ScHfNO2 [I212121], +2% (001) biaxial strain, out-of-plane dimension fixed; LDA; hole effective mass mh* harmonically averaged over directions: 0.958 m0
tin hafnium lead oxide Sn2HfPbO6 [R3]; TM; hole effective mass mh* harmonically averaged over directions: 0.505 m0
magnesium cadmium zinc telluride MgCd4Zn3Te8 [P3m1]; r2SCAN; hole effective mass mh* harmonically averaged over directions: 0.314 m0
InAl2P2As [P3m1]; PBEsol; hole effective mass mh* harmonically averaged over directions: 0.246 m0
CBr2Se4 [Pna21], +1.5% uniaxial strain along [010]; rVV10 (remark: doubtful: it relaxed to a cell whose proportions differ from the given one's by over 8%); hole effective mass mh* harmonically averaged over directions: 2.826 m0; total energy per atom referenced to zero strain: 0.244 meV atom⁻¹; axial stress under uniaxial loading (tensile positive): 0.184 GPa
C10H8 [P21/c], under 1.5 GPa pressure; r²SCAN+D3(BJ); hole effective mass mh* harmonically averaged over directions: 1.877 m0
In2AlP2As [P3m1], +1.6% biaxial strain in the (0001) plane, other dimensions held; PBEsol; hole effective mass mh* harmonically averaged over directions: 0.125 m0; total energy per atom referenced to zero strain: 6.144 meV atom⁻¹; average in-plane stress (tensile positive): 2.448 GPa
Li4Bi2Al2Se3S5 [P1]; TASK; hole effective mass mh* harmonically averaged over directions: 1.015 m0
Cd3Hg2SeTe4 [R3m]; r2SCAN (remark: doubtful: the gap is so narrow that the bands may be inverted); hole effective mass mh* harmonically averaged over directions: 0.064 m0
H4MnAs3NS6 [R3], +2.25% (0001) biaxial strain; PBEsol (remark: doubtful); hole effective mass mh* harmonically averaged over directions: 1.386 m0
Cs2AuBi intermetallic [Cmcm], -1.5% (100) biaxial strain; r2SCAN; hole effective mass mh* harmonically averaged over directions: 1.402 m0; total energy per atom referenced to zero strain: 2.151 meV atom⁻¹; average in-plane stress (tensile positive): -0.488 GPa
Cs3H2F [I4/mmm]; LDA; hole effective mass mh* harmonically averaged over directions: 0.827 m0; median photon energy hν for optical transitions: 7.520 eV
rubidium potassium cadmium phosphide Rb2K2CdP2 [R-3m]; BEEF-vdW; hole effective mass mh* harmonically averaged over directions: 2.031 m0; G_Hill: 7.37 GPa; Hill-averaged Young's modulus: 18.91 GPa; elastic stiffness constant C11: 25.71 GPa; elastic stiffness constant C12: 9.87 GPa
strontium hafnium zirconium oxide Sr3HfZrO7 [I4mm], fixed Sr3HfTiO7 cell; PBEsol; hole effective mass mh* harmonically averaged over directions: 1.313 m0
sodium indium iron oxide Na2InFeO4 [P2/m]; PBEsol (remark: doubtful); hole effective mass mh* harmonically averaged over directions: 1.616 m0
silver aluminum sulfide AgAlS2 [R3m]; LDA; hole effective mass mh* harmonically averaged over directions: 0.618 m0; median photon energy hν for optical transitions: 5.345 eV
Se [R-3], under 1.5 GPa pressure; EV93 (remark: doubtful); hole effective mass mh* harmonically averaged over directions: 1.765 m0 [observed: Se (trigonal, P3121) at ambient pressure: hole mass = 1.4 m_e (density-of-states)]
sodium barium lanthanum bromide NaBaLaBr6 [P3], +1% (0001) biaxial strain, out-of-plane dimension fixed; r2SCAN (remark: doubtful); hole effective mass mh* harmonically averaged over directions: 1.982 m0
rubidium scandium telluride RbScTe2 [P63/mmc]; LDA; hole effective mass mh* harmonically averaged over directions: 0.291 m0
Lu3Cu3SeS5 [P31m]; r2SCAN; hole effective mass mh* harmonically averaged over directions: 0.546 m0
magnesium mercury zinc sulfide Mg2HgZnS4 [I-42m], +0.75% shear deformation between [100] and [001]; GLLB-SC; hole effective mass mh* harmonically averaged over directions: 0.551 m0
C2H4N2S2 [P21/c]; r²SCAN+D3(BJ) (remark: doubtful); hole effective mass mh* harmonically averaged over directions: 2.696 m0
Fr2KScCl6 [Fm-3m]; SCAN (remark: doubtful); hole effective mass mh* harmonically averaged over directions: 2.466 m0
K3SbO4 [P-43n], -4.5% (001) biaxial strain; BLYP+D3 (remark: doubtful); hole effective mass mh* harmonically averaged over directions: 4.746 m0